trigonal Ce2H2BrCl3 (P3m1) by r²SCAN+rVV10 → effective density of states at the valence band edge at 300 K 1.4e+21 cm^-3, energy separation to the next valence band of the same spin 0.08 eV, absolute VBM↑–VBM↓ separation 2.46 eV
C12H36Br2P4Tc (I-42m) by r²SCAN+rVV10 → atomic volume 9.5 Å^3/atom
tetragonal Ti3Se (P42/n) by r2SCAN → enthalpy of formation -0.70 eV per atom
triclinic Fr3Pu2Cl8 (P-1) by r²SCAN+rVV10 → magnitude of m_s(Pu) with SOC 4.92 μ_B, total spin moment M_spin with spin–orbit coupling (SOC) 10.73 μB per formula unit